DFT results

According to RS-DDH, hafnon (hafnium silicate) has a calculated smallest direct gap of 8.506 eV.
At the r2SCAN meta-GGA level, zirconium tin carbide MAX phase shows a density of 7.193 g/cm³, a mean distance to the nearest neighbour of 2.511 Å, a lattice constant a of 3.378 Å, a lattice constant c of 14.64 Å and a mean distance from the Sn site to its 12 nearest neighbours of 3.240 Å. In experiments on it, the density is 7.16 g/cm³ and a = 3.358, c = 14.57 Å (211 MAX phase).
At the r2SCAN meta-GGA level, BaAgSi3 in I4mm shows a resistivity times mean free path, ρλ (along c) of 64.61 10⁻¹⁶ Ω m².
At the LAK level, SrSnF<sub>6</sub> in Fm-3m shows a calculated smallest direct gap of 6.550 eV.
According to PET-OMAD-S (machine-learned potential), Ag<sub>2</sub>HgPbSe<sub>2</sub>Te<sub>2</sub> in Fmm2 has a shear modulus (Hill average) of 8.82 GPa, a Young's modulus (Hill average) of 24.78 GPa, a Poisson's ratio (Hill average) of 0.405, a longitudinal speed of sound in a polycrystal of 2.811 km/s, a transverse speed of sound in a polycrystal of 1.125 km/s and an elastic Debye temperature of 120.9 K.
According to HSE06 hybrid DFT, Ti<sub>2</sub>NbCu in Fm-3m has a calculated band gap of 0.00 eV.
At the DFT (PBEsol) level, HfScB<sub>4</sub> in P6/mmm (2/2 SL) shows a formation energy of -1.00 eV/atom.
According to r2SCAN+D3(BJ), Sr<sub>2</sub>ZnO<sub>3</sub> in Pnma (ε<sub>biax</sub> = -1% in the (100) plane) has a calculated band gap of 3.37 eV.
At the DFT-LDA level, Si2GeGa in Cm shows a formation energy of 0.20 eV/atom.
According to r2SCAN+SOC, ReFeNi in P3m1 (remark: not the ground state) has a density of states within about 0.2 eV of the Fermi level of 1.072 states/eV per atom, a largest spin moment on one atom of 2.749 μB and a largest orbital moment on one atom, in size of 0.067 μB.
According to r2SCAN meta-GGA, TaPdAl in I4mm has a volume of 15.4 Å³/atom.
At the r2SCAN meta-GGA level, Cd<sub>2</sub>ZnSe<sub>3</sub> in Cc shows a density of 5.479 g/cm³, a mean distance to the nearest neighbour of 2.522 Å, a lattice constant a of 7.306 Å, a lattice constant b of 12.71 Å, a lattice constant c of 7.283 Å and a β of the conventional cell of 109.1 °.
According to DFT-LDA, Ca<sub>2</sub>MoInN in P4/mmm (remark: doubtful) has a volume of 18.8 Å³/atom.
According to PET-OMat-S (machine-learned potential), Ti<sub>4</sub>PAsBi<sub>2</sub> in P2/m has a bulk modulus of 91 GPa.
At the LC-ωPBE level, YTlSSe in P-6m2 (uniaxial strain ε = -1.2% along [0001]) (remark: without LO-TO splitting) shows a highest zone-center phonon frequency of 308 cm-1.
According to r2SCAN+rVV10, MgGa2Se4 in R-3m has a mean electron effective mass of 0.14 m_e.
At the r2SCAN+SOC level, Cs<sub>4</sub>BiAsSb<sub>4</sub> in Fmm2 shows a calculated smallest direct gap of 0.532 eV.
At the r2SCAN+SOC level, Cu<sub>4</sub>Ni<sub>2</sub>Sn<sub>3</sub>Sb<sub>3</sub> in R32 (ε<sub>biax</sub> = +3% in the (11-20) plane) shows a calculated band gap of 0.00 eV.
According to HSE06 hybrid DFT, Al2NP in P3m1 has a calculated smallest direct gap of 0.612 eV.
According to r2SCAN meta-GGA, barium hexafluorotitanate in Fm-3m has a formation energy of -3.90 eV/atom.
At the AM05 level, ZnHfN<sub>2</sub> in I-42d shows a calculated smallest direct gap of 2.642 eV.
At the DFT-LDA level, WZrGe<sub>2</sub> in P-6m2 shows a volume of 16.7 Å³/atom.
According to DFT (PBEsol), Mg5S4Te in R3m has a calculated smallest direct gap of 1.169 eV.
According to MS2, MgNi<sub>2</sub>Sb in Fm-3m (remark: doubtful: it includes the strain energy of another functional's geometry) has a formation energy of -0.22 eV/atom.